r2SCAN+SOC predicts that Zn4SSeTe2 [Amm2] has a volume of 25 Å³/atom.

r²SCAN predicts that IrRu3 [P6_3/mmc] has a density of 15.07 g/cm³, a mean distance to the nearest neighbour of 2.654 Å, a lattice constant a of 5.420 Å, a lattice constant c of 4.293 Å and a mean distance from the Ir site to its 12 nearest neighbours of 2.686 Å.

vdW-DF-cx gives ZrRuAu2 [P4/mmm] a calculated band gap of 0.0 eV.

HSE gives W3S8O [Cmmm] (at 4 GPa) a volume of 25 Å³/atom.

HSE12s predicts that K2LiIrCl6 [I4/m] has a calculated band gap of 3.6 eV.

HSE gives Zn6S5Te [Cm] (+1% uniaxial strain along [010]) a calculated smallest direct gap of 1.878 eV, an energy relative to the unstrained cell of 0.582 meV/atom and a uniaxial stress, positive in tension of 0.869 GPa.

GGA-PBEsol gives ZnMg4Se2Te3 [I-4m2] a hole mass (harmonic mean over directions) of 0.444 m_e, a shear modulus (Hill average) of 14.83 GPa, a Young's modulus (Hill average) of 39.88 GPa, an elastic constant C11 of 68.26 GPa and an elastic constant C12 of 24.34 GPa.

HISS gives In4Al2N3Sb3 [P3m1] a calculated band gap of 0.0 eV.

TM gives Ir5Ni [P4/mmm] a density of states within about 0.4 eV of the Fermi level of 1.048 states/eV per atom.

r²SCAN gives Mg2Cu3Si [R-3m] a density of states within about 0.2 eV of the Fermi level of 0.228 states/eV per atom.

Stillinger-Weber (force field) predicts that CdZn3Hg2S5Se [Cm] ((001)-plane biaxial strain: +2.4%) has a lowest optical phonon at the zone centre (negative if imaginary) of 51.19 cm⁻¹.

r²SCAN predicts that TlMgInCl6 [P312] has a calculated smallest direct gap of 3.917 eV.